Calculated properties

At the r²SCAN level, a (001) slab of tetragonal AgP3 [I-42d, No. 122] shows a surface energy of 0.53 J/m2.

According to r²SCAN, monoclinic Cs3SrSiS4Br [P21/c, No. 14] has a formation energy of -1.68 eV/atom.

At the r²SCAN level, Y3Si6N11 [P4bm] shows a shear modulus of 102 GPa and a Young's modulus of 251 GPa.

At the r²SCAN level, Y2AlGe2 [P4/mbm] (spin-orbit: if heavy) shows a phonon-limited resistivity at 300 K along the best direction of 41.21 μΩ cm, a ratio of the highest to the lowest resistivity by direction of 1.68, a phonon-limited resistivity at 77 K by Ziman's formula in r2SCAN, with any correction for spin-orbit coupling of 8.72 μΩ cm, a rise of the phonon-limited resistivity with temperature at 300 K in r2SCAN, with any correction for spin-orbit coupling of 0.363 % per K, a Drude lifetime of the electrons at 300 K in r2SCAN, with any correction for spin-orbit coupling of 8.4 fs and a plasma energy in r2SCAN, with any correction for spin-orbit coupling of 3.20 eV.